Simulation summary

* CoSi2 (fluorite, C1), Σ11 (113)[1-10] symmetric tilt GB, Sn on Co site, one solute per 0.94 nm² of boundary area: PBEsol (remark: not checked against measurements; the fracture surfaces are metastable) Rice-Wang change in the work of separation per solute atom (negative if embrittling) (solute at its most stable site on either fracture surface) -3.34 eV
* As substituting for Si at the coincidence interface of tetragonal MoSi2(110) with Si-terminated 3C-SiC(111), areal solute density 1/0.71 nm⁻², commensurate 4:9 surface cells, θ = 0.1°, ε(SiC) = -2%, -2.3%: RPBE (remark: the same calculation in r2SCAN missed its lab check; an idealized interface, with no sites tried inside the SiC; includes a transfer of charge that parted faces wouldn't have) Rice-Wang change in the work of separation per solute atom (negative if embrittling) (solute on the SiC fracture surface) -1.72 eV